Simulation summary

Task: estimate the GGA-PBEsol result for trigonal ZrTa$_{3}$Fe$_{7}$Co (P3m1, trigonal).
Answer: formation energy -0.24 eV/atom

Task: estimate the r²SCAN result for CaFeC2 (Cc).
Answer: formation energy -0.05 eV/atom

Q: What does r²SCAN give for cubic La$_{20}$Mn$_{8}$AgC$_{12}$Sb$_{7}$ (Fm-3m, cubic)?
A: The formation energy is -0.69 eV/atom.

Q: What does r²SCAN give for tetragonal Nb$_{3}$NiSi$_{2}$ (I4/mcm, tetragonal)?
A: The formation energy is -0.56 eV/atom.

Task: estimate the r2SCAN+rVV10 result for tetragonal ZnPtS$_{2}$ (P-4m2, tetragonal).
Answer: formation energy -0.70 eV/atom

Task: estimate the r2SCAN+U result for tetragonal CaFeScO$_{4}$ (P4/nmm, tetragonal).
Answer: formation energy -2.70 eV/atom

Q: What does r2SCAN+rVV10 give for monoclinic NbNi$_{3}$Se$_{5}$ (C2/m, monoclinic)?
A: The formation energy is -0.53 eV/atom.

Q: What does r²SCAN give for orthorhombic Th$_{2}$FeRuC$_{2}$H$_{2}$ (Pmmm, orthorhombic)?
A: The formation energy is -0.38 eV/atom.

Task: estimate the r2SCAN+rVV10 result for orthorhombic Fe$_{2}$ZrS$_{7}$ (Pmn2$_{1}$, orthorhombic).
Answer: formation energy -0.74 eV/atom

Task: estimate the r²SCAN result for CoPd11Si6 (Amm2).
Answer: formation energy -0.61 eV/atom

Task: estimate the r2SCAN+rVV10 result for orthorhombic Al$_{2}$SeF$_{4}$ (Amm2, orthorhombic).
Answer: formation energy -3.17 eV/atom

Task: estimate the r²SCAN result for trigonal VWSn$_{2}$ (P-3m1, trigonal).
Answer: formation energy 0.02 eV/atom

Q: What does r²SCAN give for orthorhombic MgAuAl$_{2}$ (Cmcm, orthorhombic)?
A: The formation energy is -0.40 eV/atom.

Q: What does r²SCAN give for rhombohedral ordered In$_{0.5}$Ga$_{2.5}$N$_{2}$ (R3m, rhombohedral)?
A: The formation energy is -0.40 eV/atom.

Task: estimate the r2SCAN+U result for NiGeIrO6 (P312).
Answer: formation energy -1.23 eV/atom

Q: What does r²SCAN give for Cu2V6O15 (C2/m)?
A: The formation energy is -2.29 eV/atom.

Task: estimate the r²SCAN result for BaGa2TiO6 (C2/m).
Answer: formation energy -2.72 eV/atom

Q: What does r2SCAN+U+rVV10 give for Bi2NiO5 (Pbam)?
A: The formation energy is -1.10 eV/atom.

Task: estimate the r²SCAN result for NbWCo2 (R3m).
Answer: formation energy 0.01 eV/atom

Q: What does r2SCAN+rVV10 give for hexagonal AuSbTe$_{3}$ (P6$_{3}$/mmc, hexagonal)?
A: The formation energy is 0.12 eV/atom.

Q: What does r²SCAN give for hexagonal WOs$_{3}$ (P-6m2, hexagonal)?
A: The formation energy is 0.07 eV/atom.

Q: What does r²SCAN give for monoclinic Sr$_{2}$TeO$_{5}$ (P2$_{1}$/c, monoclinic)?
A: The formation energy is -2.34 eV/atom.

Task: estimate the r2SCAN+U+rVV10 result for BiNi2AlO6 (Pbcm).
Answer: formation energy -1.62 eV/atom

Task: estimate the r²SCAN result for tetragonal Cr$_{7}$MnSi$_{16}$ (P4/mmm, tetragonal).
Answer: formation energy -0.25 eV/atom

Task: estimate the r2SCAN+U+rVV10 result for monoclinic Tl$_{4}$Cu$_{9}$O$_{8}$ (C2/m, monoclinic).
Answer: formation energy -0.54 eV/atom

Task: estimate the r2SCAN+rVV10 result for trigonal Pt$_{2}$In$_{2}$Te$_{5}$ (P3m1, trigonal).
Answer: formation energy -0.35 eV/atom

Task: estimate the r²SCAN result for monoclinic Sr$_{2}$YSnN$_{3}$ (C2/m, monoclinic).
Answer: formation energy -1.01 eV/atom

Task: estimate the r2SCAN+U+rVV10 result for trigonal MnGeTeO$_{6}$ (P321, trigonal).
Answer: formation energy -1.65 eV/atom

Q: What does r2SCAN+rVV10 give for GeSbBr8 (P-1)?
A: The formation energy is -0.59 eV/atom.

Task: estimate the r2SCAN+rVV10 result for orthorhombic TiVMoSe$_{5}$ (Pmn2$_{1}$, orthorhombic).
Answer: formation energy -0.92 eV/atom

Task: estimate the r2SCAN+rVV10 result for orthorhombic Sn$_{3}$SiO$_{5}$ (Pbcm, orthorhombic).
Answer: formation energy -1.94 eV/atom

Task: estimate the r2SCAN+U result for trigonal ZnNiFeGaO$_{5}$ (P3m1, trigonal).
Answer: formation energy -1.61 eV/atom